Simulation summary

Formula  System  Functional  Remark  Core-level N 1s binding-energy shift (relative to N bonded to H, C and N in gaseous triazole) [eV]  Final-state (screening) part of the N 1s shift (relative to N bonded to H, C and N in gaseous triazole) [eV]
dried non-crystalline SiO₂ with strained, surface-exposed Si and free OH at an areal density of 1.4 nm⁻²  N atom (bonded to H, C and N) of intact adsorbed 1,2,4-triazole, coverage 0.69 per nm²  r²SCAN ΔSCF on r²SCAN+rVV10 geometries  not checked against measurements; one small patch, and a learned potential made the glass; the surface is metastable, as it has a lower form; less sure, as electrons probably drifted into a level that the hole pulls down  1.49  -0.81